Calculated properties

Ti5HfC3 (C2/m, No. 12)
functional: r2SCAN
volumetric mass density: 6.11 g/cm3
signed distance to the hull of all other phases (positive above): 55 meV per atom
E_coh: 6.55 eV atom⁻¹
total DOS at the Fermi energy: 0.60 per eV per atom

Ga7Li2 (C2/m, No. 12)
functional: r2SCAN+rVV10
volumetric mass density: 4.97 g/cm3
signed distance to the hull of all other phases (positive above): -26 meV per atom
E_coh: 2.94 eV atom⁻¹

Dy30O45S (P-1, No. 2), no spin
functional: r2SCAN
volumetric mass density: 8.93 g/cm3

NiMg8Cu15O32 (C2/m, No. 12)
functional: r2SCAN+U
volumetric mass density: 4.61 g/cm3

Ca2P2Se6 (P21/c, No. 14)
functional: r2SCAN+rVV10
volumetric mass density: 4.14 g/cm3
signed distance to the hull of all other phases (positive above): -94 meV per atom
E_coh: 3.84 eV atom⁻¹

Al3Ru4Mo (P4/mmm, No. 123)
functional: r2SCAN
volumetric mass density: 8.84 g/cm3
signed distance to the hull of all other phases (positive above): -34 meV per atom
E_coh: 5.83 eV atom⁻¹
total DOS at the Fermi energy: 0.32 per eV per atom

Tl2Ca (P63/mmc, No. 194)
functional: r2SCAN+rVV10
volumetric mass density: 8.81 g/cm3
signed distance to the hull of all other phases (positive above): 1 meV per atom
E_coh: 2.69 eV atom⁻¹
total DOS at the Fermi energy: 0.21 per eV per atom

nevskite (BiSe) (P-3m1, No. 164)
functional: rev-vdW-DF2
volumetric mass density: 7.96 g/cm3
signed distance to the hull of all other phases (positive above): 2 meV per atom
total DOS at the Fermi energy: 0.07 per eV per atom
measured: density 8.4 g/cm³ (hexagonal)

Sn4CuS8 (F-43m, No. 216)
functional: r2SCAN+rVV10
volumetric mass density: 4.64 g/cm3
signed distance to the hull of all other phases (positive above): 16 meV per atom
E_coh: 3.77 eV atom⁻¹
total DOS at the Fermi energy: 0.22 per eV per atom

Bi2ZnBa (I4/mmm, No. 139)
functional: r2SCAN
volumetric mass density: 7.96 g/cm3
signed distance to the hull of all other phases (positive above): 1 meV per atom
E_coh: 2.63 eV atom⁻¹
total DOS at the Fermi energy: 0.15 per eV per atom
measured: density 7.98 g/cm³ (SrZnBi2 type, single crystal, X-ray density, X-ray diffraction)

PtNi2B (Cmcm, No. 63)
functional: r2SCAN
volumetric mass density: 12.86 g/cm3
signed distance to the hull of all other phases (positive above): 13 meV per atom
E_coh: 5.54 eV atom⁻¹
total DOS at the Fermi energy: 0.48 per eV per atom

La4Ba3O9 (Cc, No. 9)
functional: r2SCAN
volumetric mass density: 6.52 g/cm3
signed distance to the hull of all other phases (positive above): 38 meV per atom
E_coh: 6.27 eV atom⁻¹

TbRh3In2 (P-3m1)
functional: r2SCAN
volumetric mass density: 11.04 g/cm3
signed distance to the hull of all other phases (positive above): -2 meV per atom
total DOS at the Fermi energy: 0.51 per eV per atom

Ba8HfTi7O24 (I4mm)
functional: r2SCAN+rVV10
volumetric mass density: 6.39 g/cm3
signed distance to the hull of all other phases (positive above): 5 meV per atom
E_coh: 6.70 eV atom⁻¹

Au4Pd3La2 (Fmmm, No. 69)
functional: r2SCAN
volumetric mass density: 12.76 g/cm3
signed distance to the hull of all other phases (positive above): -4 meV per atom
E_coh: 4.54 eV atom⁻¹
total DOS at the Fermi energy: 0.38 per eV per atom

Pb2LaNa (P4/mmm, No. 123)
functional: LDA
volumetric mass density: 8.66 g/cm3
signed distance to the hull of all other phases (positive above): -6 meV per atom
total DOS at the Fermi energy: 0.41 per eV per atom

Co4Fe5Ge (C2/m, No. 12)
functional: r2SCAN
volumetric mass density: 8.45 g/cm3
signed distance to the hull of all other phases (positive above): 13 meV per atom
E_coh: 4.79 eV atom⁻¹
total DOS at the Fermi energy: 0.30 per eV per atom

Mg4CdS5 (R3m)
functional: r2SCAN
volumetric mass density: 2.65 g/cm3
signed distance to the hull of all other phases (positive above): 29 meV per atom
E_coh: 3.74 eV atom⁻¹

cubic NiO
functional: r2SCAN+rVV10
volumetric mass density: 6.94 g/cm3
E_coh: 5.09 eV atom⁻¹
measured: density 6.898 g/cm³ (bunsenite, 298 K), cohesive energy 219 kcal/mol

beta-GaTe
functional: rev-vdW-DF2
volumetric mass density: 5.30 g/cm3
signed distance to the hull of all other phases (positive above): 7 meV per atom
measured: GaTe (monoclinic, C2/m): density 5.44 g/cm³

Cd4HgO5 (I4/m, No. 87)
functional: r2SCAN
volumetric mass density: 9.12 g/cm3
signed distance to the hull of all other phases (positive above): 46 meV per atom
E_coh: 2.94 eV atom⁻¹
total DOS at the Fermi energy: 0.07 per eV per atom

W8MnBa7O32 (P1, No. 1)
functional: B3LYP
volumetric mass density: 6.05 g/cm3
signed distance to the hull of all other phases (positive above): 22 meV per atom

pyrochlore In2Mn2O7
functional: r2SCAN
volumetric mass density: 6.53 g/cm3
signed distance to the hull of all other phases (positive above): -15 meV per atom
E_coh: 4.78 eV atom⁻¹

Ti2V2C3 (R-3m)
functional: r2SCAN+rVV10
volumetric mass density: 5.33 g/cm3
signed distance to the hull of all other phases (positive above): 12 meV per atom
E_coh: 6.94 eV atom⁻¹
total DOS at the Fermi energy: 0.27 per eV per atom

Sr2AuN (Cmcm)
functional: r2SCAN
volumetric mass density: 6.82 g/cm3
signed distance to the hull of all other phases (positive above): 3 meV per atom
E_coh: 3.70 eV atom⁻¹
total DOS at the Fermi energy: 0.08 per eV per atom

Sr4LiB3N6 (Im-3m, No. 229)
functional: r2SCAN
volumetric mass density: 3.81 g/cm3
signed distance to the hull of all other phases (positive above): -39 meV per atom
E_coh: 5.28 eV atom⁻¹
measured: density 3.797 g/cm³ (cubic, X-ray density)

ErNaGeO4 (Pnma, No. 62)
functional: r2SCAN
volumetric mass density: 5.74 g/cm3
signed distance to the hull of all other phases (positive above): -35 meV per atom

CaNiAl4 (Cmcm)
functional: r2SCAN
volumetric mass density: 3.29 g/cm3
signed distance to the hull of all other phases (positive above): 25 meV per atom
E_coh: 3.95 eV atom⁻¹
total DOS at the Fermi energy: 0.30 per eV per atom

HgCu2SiTe2Se2 (C2, No. 5)
functional: r2SCAN+rVV10
volumetric mass density: 6.44 g/cm3
signed distance to the hull of all other phases (positive above): 31 meV per atom
E_coh: 3.25 eV atom⁻¹

VMgSi2O6 (C2/c, No. 15)
functional: r2SCAN
volumetric mass density: 3.43 g/cm3
signed distance to the hull of all other phases (positive above): 30 meV per atom
E_coh: 6.13 eV atom⁻¹

PtBaSi2 (Pmmn, No. 59)
functional: r2SCAN
volumetric mass density: 7.15 g/cm3
signed distance to the hull of all other phases (positive above): 22 meV per atom
E_coh: 5.06 eV atom⁻¹
total DOS at the Fermi energy: 0.36 per eV per atom

Sb8Te9 (R-3m)
functional: r2SCAN+rVV10
volumetric mass density: 6.35 g/cm3
signed distance to the hull of all other phases (positive above): 1 meV per atom
E_coh: 2.73 eV atom⁻¹
total DOS at the Fermi energy: 0.01 per eV per atom